Simulation summary

| Crystal | Symmetry | Case | Method | Remark | Result |
|---|---|---|---|---|---|
| tetragonal LuOSn | No. 129 | constrained to the GdSnO lattice | PBEsol | - | mean distance to the nearest neighbour 2.499 Å; mean distance from the Lu site to its 4 nearest neighbours 2.217 Å |
| Ca2LaInS4 | P2/m | +2.4% biaxial strain in the (001) plane, other dimensions held | r2SCAN | - | mean distance to the nearest neighbour 2.919 Å; shortest distance from In to its first shell of neighbours 3.088 Å; longest distance from In to its first shell of neighbours 3.152 Å |
| BaYPdNiO5 | P4mm | on the lattice of BaYCuNiO5 | r2SCAN | - | mean distance to the nearest neighbour 2.064 Å; mean distance from the Pd site to its 5 nearest neighbours 2.002 Å |
| Si4GeSn3 | P3m1 | +1.6% biaxial strain in the (0001) plane, other dimensions held | r2SCAN | - | mean distance to the nearest neighbour 2.531 Å; shortest distance from Ge to its first shell of neighbours 2.548 Å; longest distance from Ge to its first shell of neighbours 2.688 Å |
| monoclinic CuRuSr₂Zn₆ | No. 12 | +3% biaxial strain in (001), no Poisson relaxation | r2SCAN | - | mean distance to the nearest neighbour 2.598 Å; shortest distance from Sr to its first shell of neighbours 3.375 Å; longest distance from Sr to its first shell of neighbours 4.343 Å |
| tetragonal Au₃InSn₂ | No. 99 | constrained to the Co₃InSn₂ lattice | r2SCAN+rVV10 | - | mean distance to the nearest neighbour 2.759 Å; mean distance from the Au site to its first shell of neighbours 2.769 Å |
| cubic O₂V | No. 225 | constrained to the WO₂ lattice | r2SCAN | - | mean distance to the nearest neighbour 2.130 Å; mean distance from the V site to its 8 nearest neighbours 2.130 Å |
| CrAsSe4 | C2/m | spins up-up-down | rev-vdW-DF2 | - | mean distance to the nearest neighbour 2.501 Å |
| PdGa5 | I4/mcm | +4.5% shear strain between [110] and [001] | r2SCAN | - | mean distance to the nearest neighbour 2.585 Å; shortest distance from Pd to its first shell of neighbours 2.482 Å; longest distance from Pd to its first shell of neighbours 2.732 Å |
| geikielite (MgO₃Ti) | - | ε = -4.5% along [0001], all other strain components zero | HSE06 | - | mean distance to the nearest neighbour 1.886 Å; shortest distance from Ti to its first shell of neighbours 1.855 Å; longest distance from Ti to its first shell of neighbours 2.057 Å |
| orthorhombic AuZn₂ | No. 71 | constrained to the AuAg₂ lattice | PBEsol | - | mean distance to the nearest neighbour 2.864 Å; mean distance from the Zn site to its 12 nearest neighbours 2.869 Å |
| rhombohedral C₆Nb₅Ta | No. 146 | constrained to the TaNb₅N₆ lattice | r2SCAN | - | mean distance to the nearest neighbour 2.045 Å; mean distance from the C site to its 4 nearest neighbours 2.059 Å |
| orthorhombic NbNiSi₃ | No. 65 | ε = +1.6% along [001], all other strain components zero | r2SCAN | - | mean distance to the nearest neighbour 2.283 Å; shortest distance from Nb to its first shell of neighbours 2.730 Å; longest distance from Nb to its first shell of neighbours 3.343 Å |
| Ti3VS6Se2 | P3m1 | on the lattice of W3VS6Se2 | rVV10 | - | mean distance to the nearest neighbour 2.432 Å; mean distance from the Ti site to its 6 nearest neighbours 2.449 Å |
| tetragonal BNaSe₂ | No. 122 | constrained to the AgBSe₂ lattice | PBEsol | - | mean distance to the nearest neighbour 2.199 Å; mean distance from the Na site to its 4 nearest neighbours 2.652 Å |
| Rh2CoGe | I4/mmm | on the lattice of Rh2CoPb | PBEsol | - | mean distance to the nearest neighbour 2.724 Å; mean distance from the Ge site to its 12 nearest neighbours 2.768 Å |
| SbSeBr | P63mc | on the lattice of SbSeCl | HSE06+D3 | - | mean distance to the nearest neighbour 2.824 Å; mean distance from the Br site to its 3 nearest neighbours 2.975 Å |
| tetragonal AgGd₂Zn | No. 123 | +2% biaxial strain in (001), no Poisson relaxation | PBEsol | - | mean distance to the nearest neighbour 3.120 Å; shortest distance from Zn to its first shell of neighbours 3.106 Å; longest distance from Zn to its first shell of neighbours 3.106 Å |
| monoclinic Co₂Pd₈Pt | No. 12 | constrained to the Co₂PtNi₈ lattice | r2SCAN | - | mean distance to the nearest neighbour 2.430 Å; mean distance from the Pd site to its 12 nearest neighbours 2.507 Å |
| Au3TeSe3Br | R3m | on the lattice of Ag3TeSe3Br | r2SCAN | doubtful: the cell's symmetry or starting geometry may have kept it from a lower structure | mean distance to the nearest neighbour 2.628 Å; mean distance from the Au site to its 4 nearest neighbours 2.693 Å |
| tetragonal Ag₂NiPd₉ | No. 123 | -3% biaxial strain in (001), no Poisson relaxation | PBEsol | - | mean distance to the nearest neighbour 2.644 Å; shortest distance from Ni to its first shell of neighbours 2.625 Å; longest distance from Ni to its first shell of neighbours 2.664 Å |
| Cs6OSe2 | P-3m1 | on the lattice of Rb6OSe2 | HSE06 | - | mean distance to the nearest neighbour 2.923 Å; mean distance from the Cs site to its first shell of neighbours 2.751 Å |
| hexagonal CMn₂ | No. 194 | constrained to the Mn₂N lattice | r2SCAN | - | mean distance to the nearest neighbour 1.954 Å; mean distance from the C site to its 6 nearest neighbours 1.954 Å |
| orthorhombic In₄Se₃ | No. 58 | shear strain of +3.6% between the [010] and [001] directions | HSE06 | - | mean distance to the nearest neighbour 2.713 Å; shortest distance from In to its first shell of neighbours 2.637 Å; longest distance from In to its first shell of neighbours 3.575 Å |